Simulation summary

compound; symmetry; case; functional; remark; result; lab value
Al₂InTe₃; C2/m, #12; -; PET-OMat-S+D3(BJ) (machine-learned potential); -; lowest optical phonon at the zone centre (negative if imaginary) 34.12 cm⁻¹; -
Mg2CdHgTe4; Pm; -; HSE06; -; lowest optical phonon at the zone centre (negative if imaginary) 23.27 cm⁻¹; -
aluminium nitride (AlN); -; -0.5% axial strain in the [0001] direction; GGA-PBEsol; -; "lowest optical phonon at the zone centre (negative if imaginary) 236.4 cm⁻¹; mean lattice thermal conductivity at 300 K 310.0 W/(m K); lattice thermal conductivity across the c axis at 300 K 320.1 W/(m K); lattice thermal conductivity along the c axis at 300 K 289.7 W/(m K); mean lattice thermal conductivity at 300 K with a single isotope of each element 310.3 W/(m K)"; "unstrained AlN (2H, P63mc): thermal conductivity = 2.85 W/(cm K); unstrained AlN (P63mc): thermal conductivity = 170 W/(m K) (packaging material); unstrained AlN (wurtzite, P63mc): thermal conductivity = 180 W/(m K) (ceramic)"
PdTa₂Si₂; Immm, #71; -; HSE06; -; lowest optical phonon at the zone centre (negative if imaginary) 76.38 cm⁻¹; -
CsSiS₃; P1̄, #2; constrained to the CsSiSe₃ lattice; GGA-PBEsol; -; lowest optical phonon at the zone centre (negative if imaginary) 18.23 cm⁻¹; -
Zn₂Cd₃Se₃STe; Cm, #8; +2% axial strain in the [010] direction; HSE12s; -; lowest optical phonon at the zone centre (negative if imaginary) 37.68 cm⁻¹; -
burnt lime (CaO); P6₃/mmc, #194; -0.75% biaxial strain parallel to (0001); r²SCAN; -; "lowest optical phonon at the zone centre (negative if imaginary) 187.8 cm⁻¹; mean electronic relative permittivity 3.599; long-wavelength refractive index (mean over directions) 1.897; birefringence (extraordinary less ordinary index) 0.042"; "unstrained CaO (phase not stated): refractive index = 1.837 (at 589 nm, made by fusion); unstrained CaO (rock-salt, Fm-3m): electronic permittivity = 3.3"
Al₄GaBP₆; Cm, #8; -; GFN1-xTB (tight binding); -; lowest optical phonon at the zone centre (negative if imaginary) 71.62 cm⁻¹; -
AlZn₂PdY; Imm2, #44; -; HSEsol; -; lowest optical phonon at the zone centre (negative if imaginary) 105.0 cm⁻¹; -
N3Cl; Cmc21; -; HSE06+D3; -; lowest optical phonon at the zone centre (negative if imaginary) 58.74 cm⁻¹; -
ZrTiS6; Pm; +1.8% shear strain between [010] and [001]; rVV10; -; lowest optical phonon at the zone centre (negative if imaginary) 42.55 cm⁻¹; -
Mg6GaAl; P4/mmm; -; GGA-PBEsol; -; "lowest optical phonon at the zone centre (negative if imaginary) 99.97 cm⁻¹; resistivity from phonons at 300 K (in the basal plane) 6.895 μΩ cm; resistivity from phonons at 300 K (along c) 7.237 μΩ cm; electron-phonon coupling constant λ 0.416; electrons' mean free path at 300 K 13.33 nm"; -
IrSb3; Im-3; -1.6% biaxial strain in the (111) plane; GGA-PBEsol; -; "lowest optical phonon at the zone centre (negative if imaginary) 79.65 cm⁻¹; mean lattice thermal conductivity at 300 K 18.14 W/(m K); lattice thermal conductivity across the c axis at 300 K 18.20 W/(m K); lattice thermal conductivity along the c axis at 300 K 18.02 W/(m K); mean lattice thermal conductivity at 300 K with a single isotope of each element 18.30 W/(m K)"; unstrained IrSb3 (skutterudite, Im-3): thermal conductivity = 9 W/(m K) (300 K), thermal conductivity = 20 W/(m K) (polycrystal, 298 K, hot-pressed), thermal conductivity = 16 W/(m K) (approximate)
Al₂Pd₂VTa; P4̄m2, #115; -; vdW-DF3-opt2; -; lowest optical phonon at the zone centre (negative if imaginary) 129.0 cm⁻¹; -
SrHN; I4mm; -; WC; -; lowest optical phonon at the zone centre (negative if imaginary) 220.3 cm⁻¹; -
Ti2Ir; I4/mcm; -; r²SCAN; -; lowest optical phonon at the zone centre (negative if imaginary) 98.75 cm⁻¹; -
Ta₃HfCN₃; P3m1, #156; -; GGA-PBEsol; -; "lowest optical phonon at the zone centre (negative if imaginary) 78.94 cm⁻¹; resistivity from phonons at 300 K (in the basal plane) 44.81 μΩ cm; resistivity from phonons at 300 K (along c) 27.93 μΩ cm; electron-phonon coupling constant λ 0.661; electrons' mean free path at 300 K 4.213 nm"; -
P; R-3m; at 2 GPa; LDA; -; lowest optical phonon at the zone centre (negative if imaginary) 66.12 cm⁻¹; -
WSnO₅; Amm2, #38; -; GGA-PBEsol; -; lowest optical phonon at the zone centre (negative if imaginary) -168.9 cm⁻¹; -
Au₂CsF₃; Immm, #71; constrained to the CsAg₂F₃ lattice; PET-MAD-S 1.6 (machine-learned potential); -; lowest optical phonon at the zone centre (negative if imaginary) -74.27 cm⁻¹; -
MnCaAs; P4/nmm, #129; -; HSE06+D3(BJ); doubtful; lowest optical phonon at the zone centre (negative if imaginary) 111.6 cm⁻¹; -
ordered Ca₀.₂₅Sr₀.₇₅S; P4/mmm, #123; +3% biaxial strain parallel to (100); r²SCAN+D3(BJ)-ATM; -; "lowest optical phonon at the zone centre (negative if imaginary) 62.51 cm⁻¹; mean electronic relative permittivity 4.306; long-wavelength refractive index (mean over directions) 2.075"; -
γ-trisilicon tetranitride; -; shear strain of +5.4% between the [001] and [110] directions; r²SCAN; -; "lowest optical phonon at the zone centre (negative if imaginary) 310.5 cm⁻¹; mean electronic relative permittivity 4.928; long-wavelength refractive index (mean over directions) 2.220"; "unstrained Si3N4 (amorphous): electronic permittivity = 4.2; unstrained Si3N4 (amorphous, noncrystalline): refractive index = 2.066 (at 413.3 nm)"
TlKI₂; R3m, #160; +4.5% axial strain in the [112̄0] direction; SG4; -; "lowest optical phonon at the zone centre (negative if imaginary) 37.70 cm⁻¹; mean electronic relative permittivity 4.029; long-wavelength refractive index (mean over directions) 2.007"; -
Tl₃Pd₂; P3̄m1, #164; -; optB88-vdW; -; lowest optical phonon at the zone centre (negative if imaginary) 56.64 cm⁻¹; -
MgZn3Hg2S5Se; Cm; -; r²SCAN; -; lowest optical phonon at the zone centre (negative if imaginary) 16.52 cm⁻¹; -
GeBi₂Se₄; R3̄m, #166; 1 GPa; r²SCAN+rVV10; -; lowest optical phonon at the zone centre (negative if imaginary) 32.95 cm⁻¹; -
LiNaTe; Pnma, #62; -; GGA-PBEsol; -; "lowest optical phonon at the zone centre (negative if imaginary) 53.30 cm⁻¹; mean electronic relative permittivity 5.461; long-wavelength refractive index (mean over directions) 2.337"; -
Pb4Bi2O; I4/mmm; -; GGA-PBEsol; -; lowest optical phonon at the zone centre (negative if imaginary) -104.4 cm⁻¹; -
ordered SrSe₀.₂₅Te₀.₇₅; Cmmm, #65; -; GGA-PBEsol; -; "lowest optical phonon at the zone centre (negative if imaginary) 50.53 cm⁻¹; mean electronic relative permittivity 6.052; long-wavelength refractive index (mean over directions) 2.460"; -
KLu2NbO6; C2/m; -; r²SCAN; -; "lowest optical phonon at the zone centre (negative if imaginary) 54.57 cm⁻¹; mean electronic relative permittivity 3.924; long-wavelength refractive index (mean over directions) 1.981"; -
In₄S₂Te₃Se; P1, #1; +1% biaxial strain parallel to (010); GGA-PBEsol; -; lowest optical phonon at the zone centre (negative if imaginary) 30.63 cm⁻¹; -